Relaxed structures from a DFT study of the etch step (*O)2SiF2 + HF(g) + NH3(g) → (*O)SiF3 + *OH + NH3(g) (HF breaking the Si-O back bond, with NH3 as the proton's relay; once the site has reacted with 1 HF) on amorphous SiO2 with 1.4 free OH per nm²

They can include metastable forms, forms that only their symmetry keeps from distorting, and reference structures, such as a clean host or a free molecule. Many lattices were held, and may come from another functional. Learned potentials proposed many of the starting structures, and made any amorphous part.

A slab (3 F, 9 H, 57 O and 29 Si atoms), relaxed in r2SCAN+rVV10 with the first 34 atoms held:
98
Lattice="12.0481 0 0 -0.1842 12.0409 0 0 0 25" pbc="T T F"
H 6.495 8.504 6
H 1.397 2.37 6.221
H 5.891 4.253 6.189
H 11.44 11.547 6.235
O 0.269 11.591 6.618
O 0.771 2.226 6.933
O 8.161 3.645 7.092
H 10.633 4.226 7.212
Si 6.606 3.958 7.436
Si 6.571 8.685 7.449
Si 0.771 0.764 7.654
O 7.192 10.182 7.744
H 2.94 4.14 7.884
Si 9.444 3.98 8.027
O 5.941 2.668 8.148
O 7.549 7.546 8.092
O 5.076 8.57 8.086
O 2.237 0.405 8.21
O 6.488 5.182 8.481
O 9.145 0.083 8.704
O 11.695 0.874 8.784
O 9.067 5.368 8.81
O 3.884 10.753 8.875
O 9.703 2.679 8.951
Si 7.654 6.183 8.968
Si 7.948 10.878 9.001
Si 3.326 0.06 9.347
Si 10.2 1.178 9.301
Si 4.285 9.267 9.312
O 8.806 9.659 9.647
O 2.968 8.441 9.835
O 6.863 11.426 10.101
O 5.329 9.28 10.562
O 2.308 11.819 10.685
Si 3.04 4.288 9.376
O 4.468 1.138 9.63
Si 5.362 2.459 9.622
O 3.102 5.881 9.564
O 4.416 3.695 10.028
O 1.815 3.651 10.236
O 6.681 2.337 10.544
O 7.325 6.408 10.539
Si 2.889 7.048 10.632
O 10.341 1.043 10.883
O 1.466 6.914 11.348
Si 9.116 9.451 11.262
O 9.07 3.19 11.599
O 11.727 3.166 11.658
O 4.149 7.092 11.681
O 10.556 10.025 11.68
Si 7.043 11.525 11.705
Si 7.662 2.447 11.79
Si 1.279 3.347 11.751
O 9.003 7.896 11.756
Si 10.421 2.293 11.93
Si 5.035 8.448 11.943
Si 7.66 6.99 12.009
O 7.965 10.267 12.071
Si 1.965 0.288 12.153
O 8.109 0.85 12.191
O 1.948 1.933 12.239
H 10.787 6.808 12.475
O 6.446 7.946 12.527
O 0.287 11.784 12.48
O 11.343 6.036 12.639
O 5.718 11.774 12.588
O 1.529 4.671 12.703
Si 0.9 6.205 12.703
O 4.198 9.387 12.914
O 6.841 3.018 13.019
Si 11.22 10.719 13.013
O 7.777 5.841 13.153
O 2.807 11.696 13.239
H 4.925 5.991 13.34
O 10.298 1.646 13.37
O -0.054 9.525 13.796
Si 9.091 0.586 13.949
O 1.338 7.222 13.902
O 9.998 11.352 13.906
Si 3.532 10.43 13.954
O 5.272 5.626 14.161
Si 5.955 11.978 14.249
O 7.547 11.633 14.391
Si 6.843 5.527 14.493
F 8.745 8.525 14.527
Si 7.071 2.61 14.594
Si 1.064 8.674 14.631
O 5.914 1.463 14.814
O 2.429 9.561 14.755
O 4.777 11.025 14.848
O 8.482 1.871 14.859
O 7.049 4.087 15.255
O 7.312 6.626 15.602
Si 8.302 7.839 15.871
O 0.575 8.439 16.148
H 11.805 7.962 16.313
F 9.635 7.359 16.566
F 7.632 8.906 16.793

A slab (3 F, 9 H, 57 O and 29 Si atoms), relaxed in r2SCAN+rVV10 with the first 34 atoms held:
98
Lattice="12.0481 0 0 -0.1842 12.0409 0 0 0 25" pbc="T T F"
H 6.495 8.504 6
H 1.397 2.37 6.221
H 5.891 4.253 6.189
H 11.44 11.547 6.235
O 0.269 11.591 6.618
O 0.771 2.226 6.933
O 8.161 3.645 7.092
H 10.633 4.226 7.212
Si 6.606 3.958 7.436
Si 6.571 8.685 7.449
Si 0.771 0.764 7.654
O 7.192 10.182 7.744
H 2.94 4.14 7.884
Si 9.444 3.98 8.027
O 5.941 2.668 8.148
O 7.549 7.546 8.092
O 5.076 8.57 8.086
O 2.237 0.405 8.21
O 6.488 5.182 8.481
O 9.145 0.083 8.704
O 11.695 0.874 8.784
O 9.067 5.368 8.81
O 3.884 10.753 8.875
O 9.703 2.679 8.951
Si 7.654 6.183 8.968
Si 7.948 10.878 9.001
Si 3.326 0.06 9.347
Si 10.2 1.178 9.301
Si 4.285 9.267 9.312
O 8.806 9.659 9.647
O 2.968 8.441 9.835
O 6.863 11.426 10.101
O 5.329 9.28 10.562
O 2.308 11.819 10.685
Si 3.038 4.287 9.375
O 4.467 1.138 9.634
Si 5.36 2.459 9.621
O 3.082 5.879 9.559
O 4.416 3.696 10.026
O 1.815 3.641 10.233
O 6.693 2.329 10.523
O 7.337 6.415 10.54
Si 2.888 7.048 10.631
O 10.34 1.047 10.883
Si 9.115 9.462 11.264
O 1.464 6.928 11.351
O 9.07 3.192 11.614
O 11.726 3.171 11.654
O 4.147 7.092 11.662
O 10.556 10.035 11.683
Si 7.039 11.531 11.703
Si 7.659 2.448 11.779
Si 1.279 3.35 11.75
O 8.998 7.918 11.791
Si 10.425 2.296 11.931
Si 5.038 8.425 11.941
Si 7.666 6.982 12.014
O 7.959 10.273 12.077
Si 1.969 0.293 12.151
O 8.112 0.853 12.185
O 1.948 1.937 12.242
H 10.798 6.825 12.443
O 6.448 7.923 12.55
O 0.292 11.788 12.488
O 11.341 6.051 12.639
O 5.718 11.791 12.589
O 1.531 4.676 12.694
Si 0.902 6.208 12.699
O 4.232 9.385 12.923
O 6.808 3.014 12.987
Si 11.223 10.725 13.019
O 7.855 5.826 13.129
O 2.826 11.706 13.225
O 10.308 1.638 13.367
O -0.052 9.532 13.803
Si 9.089 0.597 13.937
O 1.334 7.213 13.913
Si 3.544 10.436 13.939
O 9.987 11.351 13.902
Si 5.949 11.998 14.249
O 7.542 11.661 14.402
Si 7.042 2.632 14.56
Si 1.071 8.675 14.63
Si 7.708 5.519 14.74
O 2.43 9.576 14.727
O 5.899 1.483 14.814
O 8.472 1.914 14.814
F 11.378 4.005 14.793
O 4.78 11.036 14.848
H 6.724 7.513 14.979
O 7.005 4.113 15.209
O 9.24 5.454 15.276
O 6.87 6.692 15.455
Si 10.518 4.737 15.876
O 0.591 8.442 16.145
H 0.193 7.599 16.379
F 11.452 5.838 16.52
F 10.153 3.715 17.002

A slab (3 F, 9 H, 57 O and 29 Si atoms), relaxed in r2SCAN+rVV10 with the first 34 atoms held:
98
Lattice="12.0481 0 0 -0.1842 12.0409 0 0 0 25" pbc="T T F"
H 6.495 8.504 6
H 1.397 2.37 6.221
H 5.891 4.253 6.189
H 11.44 11.547 6.235
O 0.269 11.591 6.618
O 0.771 2.226 6.933
O 8.161 3.645 7.092
H 10.633 4.226 7.212
Si 6.606 3.958 7.436
Si 6.571 8.685 7.449
Si 0.771 0.764 7.654
O 7.192 10.182 7.744
H 2.94 4.14 7.884
Si 9.444 3.98 8.027
O 5.941 2.668 8.148
O 7.549 7.546 8.092
O 5.076 8.57 8.086
O 2.237 0.405 8.21
O 6.488 5.182 8.481
O 9.145 0.083 8.704
O 11.695 0.874 8.784
O 9.067 5.368 8.81
O 3.884 10.753 8.875
O 9.703 2.679 8.951
Si 7.654 6.183 8.968
Si 7.948 10.878 9.001
Si 3.326 0.06 9.347
Si 10.2 1.178 9.301
Si 4.285 9.267 9.312
O 8.806 9.659 9.647
O 2.968 8.441 9.835
O 6.863 11.426 10.101
O 5.329 9.28 10.562
O 2.308 11.819 10.685
Si 3.033 4.285 9.375
O 4.472 1.136 9.634
Si 5.363 2.46 9.624
O 3.088 5.877 9.57
O 4.407 3.69 10.029
O 1.801 3.635 10.224
O 6.689 2.357 10.542
O 7.316 6.39 10.539
Si 2.876 7.048 10.635
O 10.376 1.062 10.882
Si 9.115 9.447 11.264
O 1.453 6.897 11.351
O 9.088 3.199 11.611
O 11.721 3.233 11.715
O 4.132 7.098 11.686
O 8.974 7.904 11.731
O 10.55 10.033 11.685
Si 7.05 11.531 11.704
Si 7.671 2.453 11.79
Si 1.3 3.348 11.754
Si 10.436 2.293 11.941
Si 5.03 8.448 11.944
Si 7.659 6.992 12.004
O 7.966 10.275 12.073
Si 1.962 0.276 12.154
O 8.124 0.858 12.175
O 1.934 1.923 12.234
H 10.96 5.347 12.357
O 6.432 7.93 12.53
O 0.284 11.781 12.478
O 5.726 11.794 12.587
O 1.608 4.664 12.69
Si 0.945 6.194 12.735
O 11.384 6.083 12.809
O 4.203 9.397 12.913
O 6.856 3.019 13.023
Si 11.223 10.708 13.017
O 7.785 5.836 13.145
O 2.807 11.697 13.241
O 10.315 1.644 13.377
H 4.934 6.005 13.361
O -0.034 9.534 13.805
O 1.382 7.231 13.906
O 10.009 11.352 13.918
Si 9.105 0.582 13.96
Si 3.539 10.434 13.959
O 5.285 5.616 14.169
Si 5.962 11.989 14.248
O 7.554 11.642 14.388
Si 6.86 5.531 14.491
F 8.689 8.587 14.504
Si 7.087 2.615 14.599
Si 1.079 8.677 14.637
O 5.928 1.472 14.822
O 2.443 9.567 14.769
O 4.785 11.036 14.847
O 8.499 1.874 14.862
O 7.071 4.092 15.256
O 7.335 6.635 15.592
Si 8.335 7.846 15.842
O 0.584 8.427 16.149
H 11.805 7.959 16.295
F 9.706 7.353 16.448
F 7.712 8.872 16.84

A slab (3 F, 9 H, 57 O and 29 Si atoms), relaxed in r2SCAN+rVV10 with the first 34 atoms held:
98
Lattice="12.0481 0 0 -0.1842 12.0409 0 0 0 25" pbc="T T F"
H 6.495 8.504 6
H 1.397 2.37 6.221
H 5.891 4.253 6.189
H 11.44 11.547 6.235
O 0.269 11.591 6.618
O 0.771 2.226 6.933
O 8.161 3.645 7.092
H 10.633 4.226 7.212
Si 6.606 3.958 7.436
Si 6.571 8.685 7.449
Si 0.771 0.764 7.654
O 7.192 10.182 7.744
H 2.94 4.14 7.884
Si 9.444 3.98 8.027
O 5.941 2.668 8.148
O 7.549 7.546 8.092
O 5.076 8.57 8.086
O 2.237 0.405 8.21
O 6.488 5.182 8.481
O 9.145 0.083 8.704
O 11.695 0.874 8.784
O 9.067 5.368 8.81
O 3.884 10.753 8.875
O 9.703 2.679 8.951
Si 7.654 6.183 8.968
Si 7.948 10.878 9.001
Si 3.326 0.06 9.347
Si 10.2 1.178 9.301
Si 4.285 9.267 9.312
O 8.806 9.659 9.647
O 2.968 8.441 9.835
O 6.863 11.426 10.101
O 5.329 9.28 10.562
O 2.308 11.819 10.685
Si 3.036 4.283 9.374
O 4.469 1.14 9.635
Si 5.366 2.461 9.626
O 3.08 5.877 9.565
O 4.41 3.694 10.027
O 1.805 3.641 10.229
O 6.694 2.358 10.537
O 7.317 6.416 10.534
Si 2.86 7.049 10.624
O 10.398 1.073 10.881
O 1.419 6.878 11.334
Si 9.117 9.442 11.269
O 9.1 3.193 11.594
O 4.098 7.107 11.693
O 10.562 10.012 11.697
Si 7.062 11.537 11.701
Si 7.688 2.446 11.778
O 11.752 3.227 11.757
Si 1.319 3.349 11.761
O 8.962 7.909 11.789
Si 10.448 2.307 11.944
Si 5.011 8.454 11.945
Si 7.631 6.99 12.016
O 7.977 10.278 12.074
Si 1.981 0.285 12.156
O 8.139 0.853 12.152
O 1.963 1.928 12.238
O 6.41 7.942 12.528
O 0.307 11.776 12.485
O 5.743 11.79 12.593
O 1.675 4.666 12.7
Si 1.079 6.207 12.773
O 4.177 9.409 12.904
O 6.877 2.994 13.016
O 11.522 6.076 13.042
Si 11.248 10.701 13.019
O 7.722 5.832 13.146
H 4.818 5.898 13.226
O 2.837 11.726 13.244
O 10.328 1.623 13.369
O 0.022 9.52 13.787
O 5.171 5.357 13.941
O 1.619 7.281 13.871
O 10.041 11.337 13.934
Si 9.134 0.58 13.972
Si 3.573 10.468 13.961
F 9.909 4.401 14.227
Si 5.996 11.993 14.248
Si 6.7 5.508 14.438
Si 10.757 5.702 14.399
O 7.586 11.637 14.383
Si 7.103 2.62 14.595
Si 1.161 8.697 14.603
O 5.953 1.465 14.827
O 2.476 9.635 14.809
O 8.515 1.871 14.868
F 9.814 6.867 14.867
O 4.823 11.038 14.852
O 7.019 4.096 15.24
O 6.845 6.715 15.503
F 11.792 5.429 15.552
H 7.715 7.096 15.644
O 0.49 8.332 16.025
H 0.899 7.646 16.559

A slab (2 F, 8 H, 57 O and 29 Si atoms), relaxed in r2SCAN+rVV10 with the first 34 atoms held:
96
Lattice="12.0481 0 0 -0.1842 12.0409 0 0 0 27.5" pbc="T T F"
H 6.495 8.504 6
H 1.397 2.37 6.221
H 5.891 4.253 6.189
H 11.44 11.547 6.235
O 0.269 11.591 6.618
O 0.771 2.226 6.933
O 8.161 3.645 7.092
H 10.633 4.226 7.212
Si 6.606 3.958 7.436
Si 6.571 8.685 7.449
Si 0.771 0.764 7.654
O 7.192 10.182 7.743
H 2.94 4.14 7.884
Si 9.444 3.98 8.027
O 5.941 2.668 8.148
O 7.549 7.546 8.092
O 5.076 8.57 8.086
O 2.237 0.405 8.21
O 6.488 5.182 8.481
O 9.145 0.083 8.704
O 11.695 0.874 8.784
O 9.067 5.368 8.81
O 3.884 10.753 8.875
O 9.703 2.679 8.951
Si 7.654 6.183 8.968
Si 7.948 10.878 9
Si 3.326 0.06 9.347
Si 10.2 1.178 9.301
Si 4.285 9.267 9.312
O 8.806 9.659 9.647
O 2.968 8.441 9.835
O 6.863 11.426 10.101
O 5.329 9.28 10.562
O 2.308 11.819 10.685
Si 2.952 4.302 9.368
O 4.473 1.151 9.647
Si 5.326 2.514 9.627
O 2.977 5.891 9.582
O 4.324 3.715 9.998
O 1.727 3.647 10.228
O 7.331 6.417 10.535
O 6.581 2.627 10.633
Si 2.843 7.067 10.653
O 10.471 1.095 10.875
Si 9.121 9.486 11.292
O 1.422 6.929 11.419
O 9.132 3.249 11.542
Si 7.714 2.491 11.748
O 4.099 7.121 11.689
Si 7.09 11.6 11.676
Si 1.325 3.358 11.787
O 8.973 7.943 11.791
O 10.542 10.071 11.819
O 8.128 0.92 11.853
Si 10.432 2.32 11.929
O 11.764 3.214 11.88
Si 5.036 8.437 11.943
Si 7.654 7 12.005
O 7.972 10.319 12.084
Si 2.029 0.303 12.166
O 2.012 1.946 12.237
O 6.434 7.926 12.541
O 0.358 11.803 12.545
O 5.804 11.878 12.624
O 1.725 4.675 12.71
Si 1.119 6.211 12.844
O 4.271 9.437 12.92
O 7.804 5.824 13.109
Si 11.335 10.707 13.11
O 7.157 2.915 13.172
O 11.577 6.017 13.164
O 2.92 11.759 13.233
O 10.211 1.628 13.353
O 0.15 9.521 13.808
O 1.657 7.271 13.967
Si 3.671 10.511 13.956
Si 9.316 0.563 14.234
O 10.244 11.371 14.175
Si 6.275 0.007 14.255
O 7.709 11.706 14.312
Si 10.805 6.092 14.57
Si 7.34 2.567 14.749
O 9.594 5.072 14.749
Si 7.989 5.402 14.687
Si 1.286 8.726 14.673
F 10.244 7.558 14.773
O 2.589 9.685 14.821
O 4.925 11.086 14.856
O 6.128 1.477 14.963
O 8.712 1.791 15.211
O 7.264 4.08 15.326
H 7.742 7.5 15.433
F 11.837 5.823 15.742
O 7.51 6.596 15.66
O 0.765 8.467 16.174
H 0.568 7.568 16.444

A slab (3 F, 12 H, 1 N, 57 O and 29 Si atoms), relaxed in r2SCAN+rVV10 with the first 34 atoms held:
102
Lattice="12.0481 0 0 -0.1842 12.0409 0 0 0 27.5" pbc="T T F"
H 6.495 8.504 6
H 1.397 2.37 6.221
H 5.891 4.253 6.189
H 11.44 11.547 6.235
O 0.269 11.591 6.618
O 0.771 2.226 6.933
O 8.161 3.645 7.092
H 10.633 4.226 7.212
Si 6.606 3.958 7.436
Si 6.571 8.685 7.449
Si 0.771 0.764 7.654
O 7.192 10.182 7.743
H 2.94 4.14 7.884
Si 9.444 3.98 8.027
O 5.941 2.668 8.148
O 7.549 7.546 8.092
O 5.076 8.57 8.086
O 2.237 0.405 8.21
O 6.488 5.182 8.481
O 9.145 0.083 8.704
O 11.695 0.874 8.784
O 9.067 5.368 8.81
O 3.884 10.753 8.875
O 9.703 2.679 8.951
Si 7.654 6.183 8.968
Si 7.948 10.878 9
Si 3.326 0.06 9.347
Si 10.2 1.178 9.301
Si 4.285 9.267 9.312
O 8.806 9.659 9.647
O 2.968 8.441 9.835
O 6.863 11.426 10.101
O 5.329 9.28 10.562
O 2.308 11.819 10.685
Si 2.948 4.298 9.368
O 4.472 1.152 9.649
Si 5.324 2.515 9.627
O 2.963 5.887 9.588
O 4.323 3.715 9.997
O 1.724 3.633 10.225
O 7.336 6.42 10.535
O 6.577 2.624 10.637
Si 2.844 7.068 10.654
O 10.48 1.102 10.877
Si 9.113 9.479 11.293
O 1.427 6.947 11.426
O 9.13 3.25 11.539
Si 7.716 2.483 11.743
O 4.1 7.119 11.688
Si 7.088 11.596 11.675
O 8.136 0.913 11.845
Si 1.331 3.357 11.788
O 8.972 7.939 11.799
O 10.534 10.074 11.812
Si 10.433 2.327 11.929
O 11.768 3.217 11.899
Si 5.039 8.434 11.942
Si 7.652 6.995 12.014
O 7.967 10.315 12.086
Si 2.029 0.297 12.167
O 2.009 1.94 12.243
O 6.433 7.925 12.536
O 0.362 11.787 12.554
O 5.803 11.885 12.624
O 1.748 4.679 12.695
Si 1.125 6.211 12.84
O 4.271 9.437 12.913
O 7.773 5.8 13.1
O 11.583 5.984 13.134
Si 11.329 10.696 13.106
O 7.163 2.888 13.176
O 2.918 11.754 13.238
O 10.198 1.644 13.359
O 0.113 9.495 13.816
O 1.623 7.26 13.991
Si 3.668 10.5 13.955
Si 9.312 0.56 14.225
O 10.241 11.375 14.169
Si 6.267 0.005 14.255
O 7.705 11.72 14.307
O 9.622 4.911 14.63
Si 10.957 5.774 14.601
Si 8.046 5.385 14.658
Si 1.268 8.726 14.688
Si 7.337 2.561 14.753
O 2.585 9.668 14.811
O 4.917 11.085 14.856
O 6.131 1.47 14.983
O 8.719 1.786 15.238
F 10.688 7.2 15.232
O 7.287 4.074 15.328
F -0.022 5.057 15.521
O 7.766 6.672 15.566
O 0.825 8.525 16.224
H -0.027 8.114 16.387
H 8.165 6.581 16.455
H 9.774 3.051 16.657
H 11.166 3.622 17.313
N 10.163 3.557 17.452
H 9.631 4.88 17.551
F 9.292 5.864 17.593
H 9.995 3.006 18.286

A slab (3 F, 12 H, 1 N, 57 O and 29 Si atoms), relaxed in r2SCAN+rVV10 with the first 34 atoms held:
102
Lattice="12.0481 0 0 -0.1842 12.0409 0 0 0 27.5" pbc="T T F"
H 6.495 8.504 6
H 1.397 2.37 6.221
H 5.891 4.253 6.189
H 11.44 11.547 6.235
O 0.269 11.591 6.618
O 0.771 2.226 6.933
O 8.161 3.645 7.092
H 10.633 4.226 7.212
Si 6.606 3.958 7.436
Si 6.571 8.685 7.449
Si 0.771 0.764 7.654
O 7.192 10.182 7.743
H 2.94 4.14 7.884
Si 9.444 3.98 8.027
O 5.941 2.668 8.148
O 7.549 7.546 8.092
O 5.076 8.57 8.086
O 2.237 0.405 8.21
O 6.488 5.182 8.481
O 9.145 0.083 8.704
O 11.695 0.874 8.784
O 9.067 5.368 8.81
O 3.884 10.753 8.875
O 9.703 2.679 8.951
Si 7.654 6.183 8.968
Si 7.948 10.878 9
Si 3.326 0.06 9.347
Si 10.2 1.178 9.301
Si 4.285 9.267 9.312
O 8.806 9.659 9.647
O 2.968 8.441 9.835
O 6.863 11.426 10.101
O 5.329 9.28 10.562
O 2.308 11.819 10.685
Si 3.033 4.282 9.375
O 4.47 1.139 9.64
Si 5.364 2.461 9.623
O 3.034 5.871 9.586
O 4.421 3.701 10.026
O 1.815 3.588 10.203
O 6.704 2.323 10.53
O 7.31 6.404 10.533
Si 2.842 7.056 10.643
O 10.376 1.076 10.887
Si 9.123 9.433 11.261
O 1.406 6.929 11.365
O 9.1 3.195 11.615
O 11.769 3.213 11.727
O 4.097 7.104 11.68
O 10.57 10.015 11.665
Si 7.05 11.512 11.697
Si 7.692 2.443 11.767
Si 1.338 3.36 11.752
O 8.959 7.907 11.764
Si 10.467 2.317 11.943
Si 5.016 8.425 11.942
Si 7.635 6.985 12.01
O 7.984 10.277 12.077
Si 1.982 0.297 12.151
O 8.149 0.837 12.192
O 1.976 1.937 12.252
O 6.422 7.931 12.535
O 0.298 11.802 12.474
O 1.728 4.69 12.635
O 5.736 11.805 12.582
Si 1.049 6.207 12.785
O 4.206 9.409 12.904
O 6.855 2.977 12.998
Si 11.262 10.69 12.985
O 7.768 5.804 13.103
O 11.527 6.028 13.079
O 2.84 11.727 13.234
O 10.31 1.648 13.383
O 0.048 9.538 13.76
Si 9.094 0.546 13.867
O 1.577 7.271 13.918
Si 3.564 10.457 13.943
O 10.022 11.334 13.874
Si 5.972 11.981 14.239
O 7.562 11.629 14.38
Si 7.061 2.609 14.569
F 11.765 4.193 14.582
Si 10.858 5.68 14.554
F 10.069 7.155 14.606
Si 1.158 8.703 14.631
Si 7.946 5.365 14.674
O 5.927 1.461 14.83
O 9.471 4.809 14.765
O 2.477 9.646 14.802
O 8.486 1.844 14.855
O 4.809 11.037 14.85
O 7.043 4.082 15.223
H 11.202 3.269 15.637
H 8.093 7.341 15.594
O 7.546 6.553 15.69
H 9.737 2.47 15.808
F 11.576 6.01 15.989
O 0.629 8.47 16.131
N 10.591 2.761 16.34
H 0.108 7.67 16.28
H 11.063 1.958 16.745
H 10.33 3.421 17.067

A slab (3 F, 12 H, 1 N, 57 O and 29 Si atoms), relaxed in r2SCAN+rVV10 with the first 34 atoms held:
102
Lattice="12.0481 0 0 -0.1842 12.0409 0 0 0 27.5" pbc="T T F"
H 6.495 8.504 6
H 1.397 2.37 6.221
H 5.891 4.253 6.189
H 11.44 11.547 6.235
O 0.269 11.591 6.618
O 0.771 2.226 6.933
O 8.161 3.645 7.092
H 10.633 4.226 7.212
Si 6.606 3.958 7.436
Si 6.571 8.685 7.449
Si 0.771 0.764 7.654
O 7.192 10.182 7.743
H 2.94 4.14 7.884
Si 9.444 3.98 8.027
O 5.941 2.668 8.148
O 7.549 7.546 8.092
O 5.076 8.57 8.086
O 2.237 0.405 8.21
O 6.488 5.182 8.481
O 9.145 0.083 8.704
O 11.695 0.874 8.784
O 9.067 5.368 8.81
O 3.884 10.753 8.875
O 9.703 2.679 8.951
Si 7.654 6.183 8.968
Si 7.948 10.878 9
Si 3.326 0.06 9.347
Si 10.2 1.178 9.301
Si 4.285 9.267 9.312
O 8.806 9.659 9.647
O 2.968 8.441 9.835
O 6.863 11.426 10.101
O 5.329 9.28 10.562
O 2.308 11.819 10.685
Si 3.05 4.295 9.372
O 3.103 5.887 9.549
O 4.469 1.138 9.634
Si 5.363 2.458 9.622
O 4.426 3.698 10.029
O 1.829 3.646 10.227
O 6.692 2.317 10.537
O 7.304 6.387 10.539
Si 2.858 7.045 10.626
O 10.359 1.067 10.886
O 1.418 6.864 11.312
Si 9.13 9.446 11.259
O 9.093 3.193 11.582
O 11.768 3.183 11.684
O 4.101 7.107 11.679
O 8.956 7.912 11.729
O 10.575 10.017 11.673
Si 7.053 11.522 11.697
Si 7.69 2.451 11.764
Si 1.326 3.366 11.757
Si 10.454 2.319 11.935
Si 5.016 8.427 11.941
Si 7.647 6.99 11.998
Si 1.977 0.302 12.148
O 7.985 10.282 12.077
O 8.135 0.849 12.197
O 1.986 1.945 12.243
O 6.422 7.919 12.547
O 0.287 11.824 12.461
O 5.734 11.803 12.581
O 1.632 4.674 12.704
Si 0.986 6.22 12.751
O 4.229 9.408 12.923
O 6.874 3.022 12.997
O 11.458 6.122 12.952
Si 11.263 10.708 12.991
O 7.846 5.846 13.138
O 2.826 11.714 13.233
O 10.311 1.636 13.368
O 0.077 9.583 13.769
Si 9.107 0.556 13.885
F 10.295 4.337 13.922
O 1.566 7.288 13.852
O 10.019 11.333 13.881
Si 3.563 10.457 13.952
Si 5.974 11.998 14.234
Si 10.497 5.934 14.326
F 10.118 7.517 14.312
O 7.563 11.648 14.387
Si 7.079 2.629 14.559
Si 1.161 8.693 14.607
O 5.937 1.484 14.807
Si 7.609 5.574 14.759
O 2.491 9.624 14.814
O 8.502 1.868 14.859
O 4.808 11.057 14.851
H 6.452 7.462 14.953
O 7.061 4.084 15.252
O 9.096 5.693 15.383
O 6.504 6.588 15.351
F 11.593 5.791 15.527
H 9.63 2.768 15.832
O 0.628 8.382 16.097
H 9.601 4.407 16.197
H 0.117 7.571 16.19
H 11.054 3.575 16.254
N 10.062 3.479 16.462
H 9.92 3.244 17.439

A slab (3 F, 12 H, 1 N, 57 O and 29 Si atoms), relaxed in r2SCAN+rVV10 with the first 34 atoms held:
102
Lattice="12.0481 0 0 -0.1842 12.0409 0 0 0 27.5" pbc="T T F"
H 6.495 8.504 6
H 1.397 2.37 6.221
H 5.891 4.253 6.189
H 11.44 11.547 6.235
O 0.269 11.591 6.618
O 0.771 2.226 6.933
O 8.161 3.645 7.092
H 10.633 4.226 7.212
Si 6.606 3.958 7.436
Si 6.571 8.685 7.449
Si 0.771 0.764 7.654
O 7.192 10.182 7.743
H 2.94 4.14 7.884
Si 9.444 3.98 8.027
O 5.941 2.668 8.148
O 7.549 7.546 8.092
O 5.076 8.57 8.086
O 2.237 0.405 8.21
O 6.488 5.182 8.481
O 9.145 0.083 8.704
O 11.695 0.874 8.784
O 9.067 5.368 8.81
O 3.884 10.753 8.875
O 9.703 2.679 8.951
Si 7.654 6.183 8.968
Si 7.948 10.878 9
Si 3.326 0.06 9.347
Si 10.2 1.178 9.301
Si 4.285 9.267 9.312
O 8.806 9.659 9.647
O 2.968 8.441 9.835
O 6.863 11.426 10.101
O 5.329 9.28 10.562
O 2.308 11.819 10.685
Si 3.041 4.279 9.373
O 4.469 1.139 9.636
Si 5.371 2.458 9.627
O 3.084 5.874 9.555
O 4.416 3.692 10.03
O 1.811 3.635 10.227
O 6.703 2.348 10.532
O 7.31 6.42 10.532
Si 2.874 7.044 10.617
O 10.395 1.074 10.882
O 1.44 6.874 11.335
Si 9.113 9.43 11.268
O 9.098 3.191 11.604
O 4.116 7.096 11.679
O 10.563 9.997 11.689
Si 7.061 11.529 11.701
Si 7.685 2.445 11.782
O 11.757 3.22 11.755
Si 1.325 3.34 11.759
O 8.955 7.898 11.785
Si 10.45 2.305 11.946
Si 5.013 8.451 11.943
Si 7.618 6.986 12.023
O 7.98 10.275 12.073
Si 1.976 0.278 12.154
O 8.138 0.848 12.163
O 1.965 1.92 12.24
O 6.412 7.958 12.533
O 0.299 11.771 12.476
O 5.738 11.78 12.588
O 1.696 4.654 12.698
Si 1.088 6.188 12.761
O 4.155 9.397 12.893
O 6.854 2.987 13.009
O 11.529 6.024 12.974
Si 11.238 10.698 13.008
O 7.679 5.818 13.14
H 4.87 5.848 13.18
O 2.823 11.714 13.247
O 10.329 1.624 13.372
O 0.011 9.523 13.79
O 1.579 7.261 13.885
O 10.029 11.335 13.915
Si 9.119 0.577 13.952
O 5.162 5.447 14.004
Si 3.562 10.455 13.957
F 9.826 4.487 14.22
Si 5.988 11.98 14.245
Si 10.69 5.786 14.313
O 7.578 11.629 14.38
Si 6.706 5.53 14.487
Si 7.084 2.613 14.588
F 9.807 7.036 14.633
Si 1.144 8.691 14.602
O 5.939 1.452 14.825
O 8.5 1.868 14.85
O 2.466 9.62 14.807
O 4.813 11.023 14.846
O 7.003 4.077 15.248
F 11.645 5.564 15.552
O 6.94 6.683 15.566
O 0.485 8.337 16.038
H 7.693 6.635 16.217
H 0.842 7.572 16.496
H 9.58 7.474 17.162
N 8.98 6.693 17.41
H 9.576 5.878 17.505
H 8.595 6.885 18.328
